Calculated properties

compound & space group & functional & net magnetic moment [μB/atom] \\
\hline
GaSeCl & P$\bar{3}$m1, no. 164 & HSE06+D3 & 0.00 \\
Cs$_{9}$In$_{5}$As$_{8}$ & Ccce, no. 68 & r2SCAN+rVV10 & 0.00 \\
KHg$_{2}$AlTe$_{4}$ & I222, no. 23 & DFT-r2SCAN & 0.00 \\
Cd2Se3S & Cm & r2SCAN+rVV10 & 0.00 \\
Au & P-3 & DFT-r2SCAN & 0.00 \\
TiTa$_{2}$ & P$\bar{3}$m1, no. 164 & r2SCAN+rVV10 & 0.00 \\
PdSiSe$_{3}$ & C2/m, no. 12 & r2SCAN+rVV10 & 0.00 \\
La$_{6}$Ag$_{3}$ZnIn$_{3}$Se$_{16}$ & R3c, no. 161 & r2SCANh & 0.00 \\
LaTa$_{3}$O$_{6}$ & P6$_{3}$22, no. 182 & DFT-r2SCAN & 0.00 \\
1T-ZrS$_{2}$ & - & r2SCAN+rVV10 & 0.00 \\
Ta$_{5}$Re$_{4}$Ni & P4/m, no. 83 & DFT-r2SCAN & 0.00 \\
orthorhombic ZnGeN$_{2}$ & Pna2$_{1}$, no. 33 & DFT-HSE06 & 0.00 \\